First-principles data

Rh3Pd (P4/mmm, #123) was studied in PBEsol, where its volume equals 13.8 Å³ per atom.
RuTi3 (Pm-3n, #223) was studied in LDA (remark: without LO-TO splitting), where its top optical phonon equals 324 cm⁻¹.
Within HSE06, CuSnSb2 (Cmmm) is found to have a lowest optical phonon at the zone centre (negative if imaginary) of 55.01 cm⁻¹.
BeZnSe2 (R-3m) was studied in PBEsol, where its energy of formation equals -0.35 eV per atom.
Within HSE06, Cu3Sc (Fm-3m, #225) is found to have a computed band gap of 0.00 eV.
Within PBEsol+SOC, NbMoSeTe3 (P3m1) (remark: doubtful: a missing or small moment may come from starting with too little spin, or none) is found to have a net moment of 0.01 μB per atom.
B2 RhAl (Pm-3m) (+1% uniaxial strain along [110]) was studied in PBEsol (remark: without LO-TO splitting), where its top optical phonon equals 295 cm⁻¹.
Within AM05, ZrS2 (C2/m, #12) is found to have a computed band gap of 0.96 eV. In the lab, ZrS2 (P-3m1) shows a band gap of 1.82 eV.
Within LDA, B12AsP (R3m, #160) (remark: doubtful: it includes the strain energy of another functional's geometry) is found to have an energy of mixing from B6P and B6As in the R-3m structure of 3.870 meV/atom.
Within r2SCAN+D3(BJ)-ATM, ZrNbCGa (P-3m1, #164) is found to have an energy of formation of -0.74 eV per atom.
Within PET-OMat-S (machine-learned potential), AgSbSn2 (P4/mmm, #123) (remark: without LO-TO splitting) is found to have a top optical phonon of 97 cm⁻¹.
ordered PdSnSe0.5S2.5 (Cm, #8) was studied in DSH, where its computed band gap equals 2.36 eV.
Within EV93, ScYLi2Se2S2 (P2/m, #10) is found to have a hole mass (harmonic mean over directions) of 0.634 m_e.
Within r²SCAN, V3N (P6_322, #182) is found to have an energy of formation of -0.77 eV per atom.
Cd7S2Se3Te2 (R3m, #160) was studied in r2SCAN+rVV10, where its mean electron mass equals 0.09 electron masses.
Within PBEsol, Al2At3 (I4_1/amd, #141) (lattice fixed to that of Tl2At3) (remark: without LO-TO splitting) is found to have a top optical phonon of 111 cm⁻¹.
Within CHGNet 0.3.0 (machine-learned potential), Na2Fe2OTe2 (I4/mmm) is found to have an elastic constant C44 of 5.97 GPa, a Poisson's ratio (Hill average) of 0.367, a longitudinal speed of sound in a polycrystal of 3.454 km/s, a transverse speed of sound in a polycrystal of 1.583 km/s and an elastic Debye temperature of 193.3 K.
Ge2C3 (I-4m2, #119) (lattice fixed to that of Si2C3) was studied in LDA, where its computed smallest direct gap equals 0.796 eV.
Within rVV10, Mo3S2Te4 (P3m1) is found to have a lowest optical phonon at the zone centre (negative if imaginary) of 13.27 cm⁻¹.
NbLi3S3Te (R3m, #160) was studied in r²SCAN, where its energy of formation equals -1.20 eV per atom.
NiScLiSi (F-43m, #216) (+2.4% biaxial strain parallel to (001), zero out-of-plane strain) was studied in BLYP (remark: doubtful: the differences between the cells may be largely numerical noise or rounding; without LO-TO splitting), where its top optical phonon equals 417 cm⁻¹.
MoRu4Co (R3) (-0.8% biaxial strain in the (0001) plane) was studied in r²SCAN, where its lattice constant a equals 4.623 Å, its lattice constant c equals 12.81 Å, its density equals 11.75 g/cm³, its mean distance to the nearest neighbour equals 2.600 Å, its shortest distance from Co to its first shell of neighbours equals 2.595 Å and its longest distance from Co to its first shell of neighbours equals 2.670 Å.
Sn2BaO3 (Imma, #74) was studied in PBEsol, where its computed smallest direct gap equals 0.736 eV.
InAgSeTe (R3m, #160) was studied in HSE06 (remark: doubtful: it includes the strain energy of another functional's geometry), where its energy of formation equals -0.42 eV per atom.